DFT results

We ran TASK on Sn_Ga near the a-Al2O3/a-InGaZnO4 interface (2.5 Å deep in a-InGaZnO4, measured from interface 2) (remark: one site in one model; shallow levels aren't counted) and found that its Fermi-level-independent charge state in the band gap of amorphous InGaZnO4 is 1 e.